DFT results

We ran PBE on TaNbC2 (P4/mmm) (remark: doubtful) and found that its DOS within ~0.4 eV of EF is 0.339 states/eV per atom. We ran PBEsol on Li7Zn (P-6m2) and found that its DOS within ~0.4 eV of EF is 0.422 states/eV per atom and its frequency of the highest optical mode at Γ in the computed cell is 378.4 cm⁻¹.